Simulation summary

With r2SCAN ΔSCF on r2SCAN+rVV10 geometries, we obtain for a surface Si atom (bonded to H and 2 Si, and to C of the adsorbate; 0.1 Å above the adsorbate-free surface's top heavy atom) beside reacted EtCOOH (inserted into a surface Si-Si bond) on silicon (100) surface in the 2×1 reconstruction with one hydrogen atom bonded to each dimer atom (adsorbate coverage of 0.85 per nm²) (remark: other products may be lower) a BE(Si 2p3/2) relative to E_vac of the surface prior to adsorption (single-line experimental calibration) of 104.30 eV, a Si 2p3/2 binding energy shift relative to the substrate peak of 0.45 eV, an initial-state Si 2p3/2 chemical shift referenced to the substrate signal of -0.01 eV and a Si 2p3/2 final-state shift vs. the substrate line of 0.46 eV.
With r2SCAN ΔSCF on r2SCAN+rVV10 geometries, we obtain for a surface Si atom (bonded to O and 2 C, and to O of the adsorbate; 1.4 Å below the adsorbate-free surface's top heavy atom) beside reacted acetic acid (turned into C3H7O2 (with CH3 from the slab, on Si)) on trimethylsilylated α-cristobalite SiO2(101) (2.4 OSiMe3/nm², 2.4 OH/nm²) (adsorbate coverage of 0.61 per nm²) (remark: its lab check passed, but had no case like this; one of several forms of this termination; other products may be lower) a BE(Si 2p3/2) relative to E_vac of the surface prior to adsorption (single-line experimental calibration) of 106.52 eV, a Si 2p3/2 binding energy shift relative to the substrate peak of -1.32 eV, an initial-state Si 2p3/2 chemical shift referenced to the substrate signal of -1.14 eV and a Si 2p3/2 final-state shift vs. the substrate line of -0.18 eV.